LiTaS2 [R3m, No. 160] by r²SCAN → rigidity modulus 63 GPa, elastic modulus 153 GPa
Ta2CAs [P63/mmc] by r²SCAN → rigidity modulus 137 GPa, elastic modulus 343 GPa
CsTi2O3N [P-1] by r2SCAN+rVV10 → rigidity modulus 30 GPa, elastic modulus 81 GPa
NaFeCuAs2 [I-4m2, No. 119] by r²SCAN → rigidity modulus 13.3 GPa, elastic modulus 34.9 GPa
HfGeTe [P4/nmm, No. 129] by r²SCAN → rigidity modulus 33 GPa, elastic modulus 79 GPa
Cs2KLaF6 [Fm-3m] by r²SCAN → rigidity modulus 14 GPa, elastic modulus 37 GPa
GdAu2 [Fddd, No. 70] by r²SCAN → rigidity modulus 30 GPa, elastic modulus 81 GPa
LaNiIr4 [P-6m2, No. 187] by r²SCAN → rigidity modulus 92 GPa, elastic modulus 244 GPa
TlAgCdSe2 [P21/c, No. 14] by r2SCAN+rVV10 → rigidity modulus 11 GPa, elastic modulus 31 GPa
Gd3Al2C2N2 [R-3m, No. 166] by r²SCAN → rigidity modulus 117 GPa, elastic modulus 281 GPa
Be2NiN2 [P-3m1, No. 164] by GGA-PBE → rigidity modulus 113 GPa, elastic modulus 288 GPa
CaMo2B6 [P6/mmm] by GGA-PBE → rigidity modulus 150 GPa, elastic modulus 371 GPa